Computed values

According to transition-state theory on RPBE//r²SCAN+rVV10, the reaction O-AlCl2* + H2O → O-AlCl(OH)* + HCl (co-reactant's ligand exchange; following O-H* + AlCl3 → O-AlCl2* + HCl; the grafted Al is bonded to one O and one OH of the surface) on α-cristobalite SiO2(101) with 4.9 single silanols per nm² (1.63 nm² cell) (remark: r2SCAN+rVV10 missed its lab check on barriers; a higher saddle may lie on the way; the products lie above the transition state) has a log10 of the reaction rate per free site in s⁻¹ from the gas at 1 Torr and 200 °C of -5.8, a log10 of the reaction rate per free site in s⁻¹ from the gas at 1 Torr and 300 °C of -4.5, a log10 of the reaction rate per free site in s⁻¹ from the gas at 1 Torr and 400 °C of -3.6, a log10 of the rate constant in s⁻¹ from the adsorbed state at 100 °C of -4.5, a log10 of the rate constant in s⁻¹ from the adsorbed state at 200 °C of -0.9 and a log10 of the rate constant in s⁻¹ from the adsorbed state at 300 °C of 1.5.
According to r2SCAN, an O atom (bonded to 3 In and 1 Zn; 3.38 Å from the defect) at an O vacancy holding one H (charge -1; as H on metal; the missing O was bonded to 1 In, 1 Ga and 1 Zn; nearest metals In at 1.7 Å, Zn at 1.8 Å, Ga at 2.3 Å, In at 3.7 Å and In at 4.2 Å) in low-density a-InGaZnO₄ model with ρ = 4.75 g·cm⁻³ (remark: such values missed their lab check; a learned potential made the glass; metals trap two of the electrons, and in HSE06 such forms are almost never as stable as charge +1) has a ¹⁷O quadrupole coupling C_Q (eQV_zz/h) of 2.35 MHz and an asymmetry parameter η of the electric field gradient tensor of 0.84.
At the RPBE//rev-vdW-DF2 level, the bond scission of adsorbed CH₂NH₂ that gives CH₂NH* and H* on ruthenium (0001) shows a forward barrier Ea,fwd, referenced to the adsorbed reactant of 1.14 eV.
At the LDA on r²SCAN geometries level, the I2 stacking fault on (0001) in beryllium oxide (BeO) [P6₃mc] (2% in-plane biaxial tension (strain)) (remark: not checked against measurements) shows a fault energy per unit area of 92.0 mJ/m².
According to transition-state theory on ωB97M-V//r²SCAN+rVV10, the reaction O-H* + HfCp2Me2 → O-Hf(C5H5)2Me* + CH4 (HfCp2Me2 = bis(cyclopentadienyl)dimethylhafnium) at a full inhibitor layer of butanethiol (bound by BuSH + OH* → C4H9S* + H2O; 3.3 per nm²), less one molecule per cell, on a-HfO₂ with a surface OH coverage of 6.7 per nm² (in-plane cell area 1.19 nm², pressure of the gas 10 Pa) (remark: not checked against measurements; from a constrained structure, not a true saddle; one patch of a glass that a learned potential made; the top may be a constrained point on the way into the layer; with estimated vibrations) has an Arrhenius activation energy of the reaction from the adsorbed state at 250 °C of 0.38 eV, a log10 of the rate constant from the adsorbed state in s⁻¹ at 250 °C of 7.6, a log10(k_rev/s⁻¹) at 250 °C of -11.1 and a log10 γ (γ = reaction probability per collision) at 250 °C of -2.2.
At the binary-encounter-Bethe (BEB) theory on Hartree-Fock orbitals with an ωB97M-V threshold level, gaseous SnH3Me (name: trihydrido(methyl)tin) (remark: not checked against measurements) shows a total electron impact ionisation cross-section at 100 eV of 7.63 Å², a total electron impact ionisation cross-section at 200 eV of 5.69 Å², a total electron impact ionisation cross-section at 500 eV of 3.18 Å² and a total electron impact ionisation cross-section at 1000 eV of 1.89 Å².
At the r2SCAN level, an O atom (bonded to 3 In and 1 Zn; 3.09 Å from the defect) at interstitial H (charge -1; as H on metal; nearest metals Zn at 1.6 Å, In at 2.1 Å, In at 2.9 Å, In at 3.0 Å and In at 3.1 Å) in amorphous oxide with a metal composition of In:Ga:Zn = 4:2:3 (remark: such values missed their lab check; a learned potential made the glass; usually not the lowest form at this charge) shows a ¹⁷O quadrupole coupling C_Q (eQV_zz/h) of -1.73 MHz and an asymmetry parameter η of the electric field gradient tensor of 0.46.